Simulation summary

bilayer of a-Al₂O₃ on top of a-SiO₂, Al atom (bonded to 4 O at 1.75 to 1.85 Å; 3.6 Å from the defect's centre; 1.5 Å into the amorphous Al2O3 from the interface) at interstitial H (charge +1; 4.0 Å into the amorphous Al2O3 from the interface) in a stack by HSE06 ΔSCF (remark: atoms' shifts narrowly missed their lab check; one small model of the interface; the frozen core made Al's shifts 12% off in test molecules) => core-level Al 2p binding-energy shift (relative to the mean line inside the amorphous Al2O3 without the defect) 1.17 eV
clean NiAl(110), C atom (bonded to 2 H, O and C; one of 4 alike) of intact adsorbed Si(OEt)4, 1.08 nm⁻² coverage by RPBE ΔSCF on r2SCAN+rVV10 geometries (remark: its lab check passed, but had no case like this; partly dissociated, with a bond stretched by over 18%; the hole is probably overscreened in this small cell) => core-level C 1s binding energy (from the Fermi level, calibrated to one measured line) 286.75 eV
In₂O₃ in the amorphous phase, O atom (bonded to 3 In at 2.12 to 2.13 Å), defect-free, melt-quenched sample 4 by r2SCAN with semicore states (remark: such values missed their lab check; a learned potential made the glass) => quadrupole coupling C_Q of ¹⁷O 2.62 MHz
t-Hf₀.₅Zr₀.₅O₂:Ca (P42/nmc) with 6.25% Ca on the cation sublattice and 3.12% charge-compensating V_O on the O sublattice, Hf₁₅Zr₁₅Ca₂O₆₂ SQS supercell, one configuration, matched to the polar phase's (111) plane at +2% biaxial strain, own lowest-energy orientation by PBEsol (remark: not checked against measurements; the tetragonal cell is distorted, and is tetragonal only on average) => theoretical band gap (counting any defect levels) 3.82 eV
t-Hf₀.₅Zr₀.₅O₂:Mg (P42/nmc) with 3.12% Mg on the cation sublattice and 1.56% charge-compensating V_O on the O sublattice, Zr₁₆Hf₁₅MgO₆₃ SQS supercell, one configuration, matched to the polar phase's (001) plane at 0% biaxial strain, own lowest-energy orientation by HSE06 on r2SCAN+rVV10 geometries (remark: not checked against measurements) => highest filled level relative to the polar Pca21 film's (aligned at the anions) -0.09 eV, lowest empty level relative to the polar Pca21 film's (aligned at the anions) 0.36 eV
amorphous ternary oxide containing indium and gallium in a mole ratio of 1 to 5, O atom (bonded to 3 Ga; 3.64 Å from the defect) at interstitial H (charge +1; as a hydroxyl; nearest metals Ga at 2.3 Å, Ga at 2.4 Å, Ga at 2.5 Å, In at 3.1 Å and In at 3.2 Å) by HSE06 on r2SCAN geometries (remark: such values missed their lab check; a learned potential made the glass) => quadrupole coupling C_Q of ¹⁷O 5.66 MHz
gas-phase dissociation HfH(vinyl)3⁻ (rearranged) → Hf(vinyl)3 + H⁻ by ωB97M-V//ωB97X-D3(BJ) (remark: not checked against measurements) => dissociation energy at 0 K 2.84 eV
gaseous Ti(SiCl3)Cl3, name: trichloro(trichlorosilyl)titanium by r2SCAN-D4//ωB97X-D3(BJ) (remark: not checked against measurements) => vertical ionization energy 9.45 eV, adiabatic ionization energy (the cation is rearranged) 7.79 eV, vertical electron affinity 2.30 eV, adiabatic electron affinity 2.98 eV, anion vertical detachment energy 3.27 eV
interstitial H at the Σ5 (310)[001] symmetric tilt grain boundary in bcc Mo, one H atom per 0.31 nm² of boundary, pulled along its normal at 0 K with the lateral lattice held, 52-site bicrystal 5.2 Å across at its narrowest with boundaries 13 Å apart, strain counted from the clean bicrystal's length, tension positive by RPBE => normal stress (at 0% strain) -1.4 GPa, normal stress (at 3% strain) 8.8 GPa, normal stress (at 6% strain) 17.1 GPa, normal stress (at 9% strain) 23.1 GPa, normal stress (at 10.5% strain) 25.0 GPa, normal stress (at 11.25% strain) 22.5 GPa
Cu(dmap)2 adsorbed on Al-terminated θ-CuAl2(001), dmap: 1-dimethylamino-2-propoxide by optB88-vdW//rev-vdW-DF2 (remark: the same calculation in rev-vdW-DF2 missed its lab check) => adsorption energy (negative if bound) -4.84 eV, formation energy (against Cu(s), CH4(g), H2O(g), NH3(g) and H2(g)) 5.45 eV
freestanding (100)-oriented HfO₂ thin film 6 cation layers thick, cut from the ferroelectric orthorhombic Pca2_1 phase, polar axis: c, adsorbed NH₃: 1 per face, cell area: 25 Å² by HSE06 on r2SCAN+rVV10 geometries (remark: this method missed its lab check; sensitive to the arrangement of H; the k-mesh can miss a band edge) => ionisation energy (from the bulk band edge, face with the higher vacuum level) 7.47 eV, ionisation energy (from the bulk band edge, face with the lower vacuum level) 6.24 eV
gas-phase reaction Ga(OtBu)3 + NH3 → Ga(NH2)(OtBu)2 + tBuOH by ωB97M-V//PBE0-D3(BJ) (remark: not checked against measurements; the saddle lies below the separated products; the reactants first form a complex; the barrier from the reactants' complex may be much higher) => activation enthalpy at 298 K (one step, from separated reactants) -23.2 kJ/mol, Gibbs energy of activation at 298 K and 1 bar (one step, from separated reactants) 22 kJ/mol, Gibbs energy of activation at 500 K and 1 bar (one step, from separated reactants) 53 kJ/mol, Gibbs energy of activation at 700 K and 1 bar (one step, from separated reactants) 83 kJ/mol
gas-phase reaction Te(tBu)2 + NH3 → Te(tBu)(NH2) + isobutane by transition-state theory on PBE0-D3(BJ) (remark: not checked against measurements; the barrier from the reactants' complex may be much higher) => log10 of the rate per molecule in s⁻¹ under 100 Pa of the co-reactant (200 °C) -21.8, log10 of the rate per molecule in s⁻¹ under 100 Pa of the co-reactant (300 °C) -17.6, log10 of the rate per molecule in s⁻¹ under 100 Pa of the co-reactant (400 °C) -14.5
carbon (C) (Fd3̄m), H in an interstitial position complexed with a substitutional B impurity (Hᵢ–B_C), charge 0, C1 but nearly Cs symmetry, atom: the defect's H, with 1 C and 1 B as neighbours by r²SCAN => on-site force constant (stiffest axis, with all other atoms held) 27.5 eV/Å², on-site force constant (middle axis, with all other atoms held) 15.5 eV/Å², on-site force constant (softest axis, with all other atoms held) 1.71 eV/Å², harmonic zero-point energy with H less that with D 95 meV
the reaction SiI3OC(CH3)(CHC(CH3)(O))* → SiI2OC(CH3)(CHC(CH3)(O))* + I* on Si-terminated NiSi2(111) by rev-vdW-DF2 => Si-I distance in the transition state (breaking bond) 2.86 Å, magnitude of the transition state's imaginary frequency (rigid slab) 52 cm-1, net Bader charge on the adsorbate in the transition state -1.65 e, zero-point correction to the forward barrier -0.04 eV
Hf(OEt)4 adsorbed on amorphous Si3N4 with 4.3 NH2 and 4.3 NH per nm², 0.43 intact molecules per nm² by RPBE-D3//r2SCAN+rVV10 (remark: not checked against measurements; one small patch, and a learned potential made the glass; counts from the monomer, though the vapour can be largely dimers; the surface is metastable, as it has a lower form) => adsorption energy (negative if bound) -1.91 eV
amorphous In-Ga-Zn-O (In:Ga:Zn = 1:3:2), H atom (neighbours Zn at 1.62 Å (which has 3 O), In at 2.17 Å (4 O); nearest O at 2.25 and 2.39 Å) at interstitial H (charge 0; as H on metal; nearest metals Zn at 1.6 Å, In at 2.2 Å, Ga at 2.5 Å, Ga at 3.1 Å and Ga at 3.2 Å) by HSE06 on r2SCAN geometries (remark: a learned potential made the glass; the structure isn't a minimum in HSE06; this form is never the stable one in HSE06) => net s spin on the atom (in its PAW sphere) 0.097 electrons
amorphous In-Ga-Zn-O (In:Ga:Zn = 3:1:1), In atom (bonded to 6 O at 2.05 to 2.62 Å), defect-free, melt-quenched sample 1 by r²SCAN (remark: such values missed their lab check, which had only other elements; a learned potential made the glass) => quadrupole coupling C_Q of ¹¹⁵In 216 MHz, field-gradient asymmetry η 0.59
the gas-phase dissociative electron attachment e⁻ + HfCl3(OCH2CF3) → HfCl2(OCH2CF3) + Cl⁻ by B2GP-PLYP-D3(BJ)//ωB97X-D3(BJ) (remark: not checked against measurements) => thermochemical threshold energy at 0 K 1.79 eV
one Sn adatom on unsupported puckered single-layer SnSe by r2SCAN+rVV10 (remark: not checked against measurements) => binding energy of the free neutral atom to the sheet (positive if bound) 1.87 eV
antipolar Pbca-ZrO₂ with 3.12% of the host cations replaced by calcium and 1.56% of the oxygen sites left vacant to compensate, Zr₃₁CaO₆₃ SQS supercell, one configuration, matched to the polar phase's (111) plane at +3% biaxial strain, own lowest-energy orientation by LDA (remark: not checked against measurements) => shortest edge of the pseudocubic cell 5.071 Å, middle edge of the pseudocubic cell 5.103 Å, longest edge of the pseudocubic cell 5.280 Å
CF2 adsorbed on bare Pd(111), coverage 0.95 per nm², intact by vdW-DF2 (remark: the same calculation in r2SCAN+rVV10 missed its lab check) => adsorption energy (negative if bound) -2.00 eV
amorphous In-Ga-Zn-O (In:Ga:Zn = 3:2:1), In atom (neighbours O at 2.01, 2.05, 2.08 and 2.11 Å; nearest metal Ga at 3.21 Å; 2.72 Å from the defect) at an O vacancy (charge +2; the missing O was bonded to 4 In; nearest metals In at 2.4 Å, In at 2.6 Å, In at 2.6 Å, In at 2.7 Å and Ga at 3.8 Å) by r²SCAN (remark: such values missed their lab check, which had only other elements; a learned potential made the glass; the sign means little, as η is near 1) => quadrupole coupling C_Q of ¹¹⁵In 309 MHz, field-gradient asymmetry η 0.94
alpha-AlF₃ (011̄2), 5-fold coordinated site, reaction Al* + F* + HCOOH(g) → Al(HCOO)* + HF(g) at a top Al atom (originally bonded to 5 F), 1.92 nm² slab cell by rev-vdW-DF2//r2SCAN+rVV10 (remark: not checked against measurements) => reaction energy of the ligand's uptake -0.97 eV